Simulation summary

HfMoSi [Pnma] by PET-OMat-S (machine-learned potential) → E_form -0.7 eV atom⁻¹
MnCuSeTe [R3m] by PET-OMat-S (machine-learned potential) (remark: not the ground state) → E_form -0.2 eV atom⁻¹